{"compound": "Mo(cyclo[C(CHCH3)CHCHCHCHCH])(PhEt) adsorbed on Mo(110) precovered with 4.6 CN per nm²", "system": "1.75 nm² cell, PhEt: ethylbenzene", "method": "RPBE//rev-vdW-DF2", "remark": "the same calculation in rev-vdW-DF2 missed its lab check on clean surfaces; it binds differently on the clean surface", "change in adsorption energy relative to the clean surface (positive = weaker binding) [eV]": 3.36}
{"compound": "O adatom on Ru(0001) precovered with 7.5 O atoms per nm²", "system": "periodic surface cell of 1.59 square nanometres", "method": "rev-vdW-DF2", "remark": "this method missed its lab check on clean surfaces; the clean surface's cell may differ in width", "change in adsorption energy relative to the clean surface (positive = weaker binding) [eV]": 0.73}